Calculated properties

We ran r2SCAN+rVV10 on a surface Co atom (bonded to 9 Co, and to O of the adsorbate; 0.2 Å above the adsorbate-free surface's top heavy atom) beside intact adsorbed MeSO3H on bare Co(0001) surface (coverage 1.19 per nm²) (remark: at best metastable, as a reacted form is lower) and found that its shortest bond length Co-Co is 2.48 Å, its longest bond length Co-Co is 2.51 Å and its bond length Co-O (to the adsorbate) is 2.10 Å.